Al6Ga5La3 (Pmmn, No. 59) | DFT (r2SCAN) | resistivity × MFP, worst axis 51.5 ×10⁻¹⁶ Ω m²
CoNbRu (C2/m, No. 12) | DFT (r2SCAN) | resistivity × MFP, worst axis 17.9 ×10⁻¹⁶ Ω m²
Fe5NiPt2 (Pbam, No. 55) | DFT (r2SCAN) | resistivity × MFP, worst axis 12.5 ×10⁻¹⁶ Ω m² | transport spin polarisation 71 %
PtCu3Au (C2/c) | DFT (r2SCAN) | resistivity × MFP, worst axis 11.5 ×10⁻¹⁶ Ω m²